{"compound": "LaCu4Ga6", "space_group": "P-6m2", "system": "Si substituting for Ga (12-fold site), 1 in 18", "method": "DFT-r2SCAN", "substitution energy [eV]": 0.6}
{"compound": "tetragonal Al3As2GaSb2", "space_group": "P-4m2, tetragonal", "system": "Zn_Ga center, 1 in 4", "method": "r2SCAN-L", "remark": "doubtful: it includes the strain energy of another functional's geometry", "substitution energy [eV]": 0.5}
{"compound": "wakefieldite (O4VY)", "system": "Ga_V center, 1 in 8", "method": "DFT-r2SCAN", "substitution energy [eV]": 8.0}
{"compound": "tetragonal B2Nb3", "space_group": "P4/mbm, tetragonal", "system": "Sn_Nb center (6-fold site), 1 in 18", "method": "DFT-r2SCAN", "substitution energy [eV]": 4.2}
{"compound": "beta-B2Mo", "space_group": "R-3m, rhombohedral", "system": "Na_Mo center, 1 in 8", "method": "DFT-HSE06", "substitution energy [eV]": 3.9}
{"compound": "orthorhombic Pb6Se5Te", "space_group": "Pmmm, orthorhombic", "system": "S_Se center (site 2 of 3), 1 in 20", "method": "PET-OMat-S (machine-learned potential)", "substitution energy [eV]": 0.1}
{"compound": "Cu4In3AlSe8", "space_group": "P1", "system": "Hg substituting for In (site 1 of 3), 1 in 6", "method": "MACE-MPA-0+D3(BJ) (machine-learned potential)", "substitution energy [eV]": 0.8}
{"compound": "tetragonal GeHf2", "space_group": "I4/mcm, tetragonal", "system": "Ga_Ge center, 1 in 8", "method": "DFT-r2SCAN", "substitution energy [eV]": 0.6}
{"compound": "Hg2PoTe", "space_group": "P4/mmm", "system": "Sn substituting for Po, 1 in 8", "method": "r2SCAN+SOC", "remark": "doubtful: it includes the strain energy of another functional's geometry", "substitution energy [eV]": 0.4}
{"compound": "La2RuNi3Si4", "space_group": "P-4m2", "system": "Fe substituting for Ru, 1 in 4", "method": "DFT-HSE06", "substitution energy [eV]": 2.3}
{"compound": "orthorhombic K2Te3", "space_group": "Pnma, orthorhombic", "system": "Ba_K center, 1 in 16", "method": "PET-MAD-S 1.6 (machine-learned potential)", "substitution energy [eV]": -1.8}
{"compound": "monoclinic Ba2O9V3", "space_group": "P21, monoclinic", "system": "K_Ba center (10-fold site), 1 in 4", "method": "DFT-PBEsol", "substitution energy [eV]": 3.1}
{"compound": "cubic AlCuHfIr", "space_group": "F-43m, cubic", "system": "vanadium substitutional on Hf, 1 in 8", "method": "DFT-r2SCAN", "substitution energy [eV]": 0.8}
{"compound": "monoclinic Cu8HfIn3", "space_group": "Cm, monoclinic", "system": "Ag_In center (next to 12 Cu, 3 Hf and 1 In), 1 in 9", "method": "DFT-r2SCAN", "substitution energy [eV]": -0.1}
{"compound": "tetragonal Ge3Si5", "space_group": "I-42m, tetragonal", "system": "N_Ge center (site 1 of 2), 1 in 12", "method": "DFT (LDA)", "remark": "doubtful: it includes the strain energy of another functional's geometry", "substitution energy [eV]": 0.8}
{"compound": "tetragonal SZr", "space_group": "P4/nmm, tetragonal", "system": "Fe_Zr center, 1 in 16", "method": "MACE-MPA-0 (machine-learned potential)", "substitution energy [eV]": 2.1}
{"compound": "cubic MgSSc3", "space_group": "Pm-3m, cubic", "system": "Mn_Mg center, 1 in 8", "method": "SOGGA", "remark": "doubtful: it includes the strain energy of another functional's geometry", "substitution energy [eV]": 1.6}
{"compound": "trigonal C6HfTa5", "space_group": "P-3m1, trigonal", "system": "Zr_Hf center, 1 in 4", "method": "DFT-PBEsol", "substitution energy [eV]": 0.1}
{"compound": "tetragonal Co5IrNi", "space_group": "I4mm, tetragonal", "system": "Au_Ir center, 1 in 5", "method": "DFT-r2SCAN", "substitution energy [eV]": 0.6}
{"compound": "rhombohedral Ge2SeSn2Te3", "space_group": "R3m, rhombohedral", "system": "Bi_Ge center (next to 3 Se and 3 Te), 1 in 8", "method": "DFT-PBEsol", "substitution energy [eV]": 0.3}
{"compound": "Pt3In2", "space_group": "P63/mmc", "system": "Ge substituting for Pt, 1 in 24", "method": "DFT-PBEsol", "substitution energy [eV]": 1.1}
{"compound": "Nb2PtNi", "space_group": "P4/mmm", "system": "Pd substituting for Ni, 1 in 8", "method": "PET-OMat-S (machine-learned potential)", "substitution energy [eV]": -0.3}
{"compound": "rhombohedral CaP2Zr", "space_group": "R-3m, rhombohedral", "system": "Ti_Zr center, 1 in 7", "method": "PET-MAD-S 1.6 (machine-learned potential)", "substitution energy [eV]": 1.0}
{"compound": "As2SSe2", "space_group": "C2/m", "system": "Cl substituting for Se (3-fold site), 1 in 12", "method": "rVV10", "substitution energy [eV]": -0.6}
{"compound": "Ti3Sn", "space_group": "Pm-3m", "system": "Au substituting for Sn, 1 in 8", "method": "DFT-PBEsol", "substitution energy [eV]": -0.1}
{"compound": "chalcopyrite AgAlS2", "system": "B_Al center, 1 in 10", "method": "MS0", "remark": "doubtful: it includes the strain energy of another functional's geometry", "substitution energy [eV]": 2.5}
{"compound": "cubic CV3Zr3", "space_group": "Fd-3m, cubic", "system": "N_C center, 1 in 4", "method": "PET-MAD-S 1.6 (machine-learned potential)", "substitution energy [eV]": -2.3}
{"compound": "hexagonal MoN", "space_group": "P63/mmc, hexagonal", "system": "Ga_Mo center (site 1 of 2), 1 in 16", "method": "DFT-HSE06", "remark": "doubtful: it includes the strain energy of another functional's geometry", "substitution energy [eV]": 2.0}
{"compound": "tetragonal SbSc5Te4", "space_group": "I4/m, tetragonal", "system": "Br_Te center, 1 in 12", "method": "DFT-HSE06", "substitution energy [eV]": 0.9}
{"compound": "monoclinic Mo2O8Zr", "space_group": "C2/m, monoclinic", "system": "Se_O center (site 3 of 3), 1 in 48", "method": "optB88-vdW", "remark": "doubtful: it includes the strain energy of another functional's geometry", "substitution energy [eV]": 3.6}
{"compound": "hexagonal AsNb3Se3", "space_group": "P63/m, hexagonal", "system": "Pb_As center, 1 in 4", "method": "DFT-r2SCAN", "substitution energy [eV]": 2.9}
{"compound": "rhombohedral AlIn3N7Sc3", "space_group": "R3m, rhombohedral", "system": "Ti_Sc center (site 1 of 3), 1 in 9", "method": "vdW-DF3-opt2", "remark": "doubtful: it includes the strain energy of another functional's geometry", "substitution energy [eV]": 0.9}